formula  space group  method  net magnetization [Bohr magnetons per atom]
YIrAl  Pnma  r2SCAN  0.00